tetragonal Ti3P (P42/n, No. 86) / DFT-r2SCAN / E_f: -0.93 eV per atom
cubic YSc3O6 (Ia-3, No. 206) / PBEsol, at the ground state's structure / estimated E_C − E_5d(Ce³⁺): 0.18 eV
tetragonal As2O5 / py-sc-fermi, on r2SCAN's energies with HSE06's band edges / Fermi level relative to the VBM at 700 K: 1.78 eV / log10 of the free hole concentration in cm⁻³ at 700 K: 8.2
L12 Ni3Ge (Pm-3m), (110) surface, no spin / DFT-PBEsol / surface energy per unit area: 2.35 J/m^2
antiperovskite Mn3CuN (100) / DFT-r2SCAN / hydrogen adsorption energy calculated with the r²SCAN functional: -0.34 eV / nitrogen adsorption energy calculated with the r²SCAN functional: -0.78 eV / r2SCAN adsorption energy of H relative to that of N: 0.44 eV
orthorhombic In2AlP3 (Imm2, No. 44) / DFT-HSE06 / theoretical E_gap: 2.15 eV
orthorhombic RbInH2 (Cmcm, No. 63) / evGW0 from r2SCAN / minimum vertical QP gap in eigenvalue-only self-consistent GW with fixed W (evGW0): 2.15 eV
tetragonal FeNi12Si3 (P4/mmm, No. 123) / DFT-r2SCAN / incompressibility: 232 GPa
Mg2TiO4 (P4122) / DFT-HSE06 / ion-clamped dielectric constant: 3.57 / lowest zone-center optical phonon frequency: 130 1/cm / wavenumber of the highest vibrational mode at the Brillouin zone center with TO–LO splitting: 797 1/cm
tetragonal CuHg2BSe4 (I-4, No. 82), Ga_i / a hydrogen-like model (on r2SCAN's band mass) (remark: a hydrogen-like estimate) / E_C − E_D (HSE06): 0.00 eV
melilite-type Sr2MgGe2O7 / DFT-r2SCAN / density: 4.27 g/cm3 / energy above the convex hull of competing phases: -10 meV per atom / cohesive energy (E_coh): 5.36 eV per atom
monoclinic Nd5Te7 (C2/m, No. 12) / r2SCAN+rVV10 / incompressibility: 52 GPa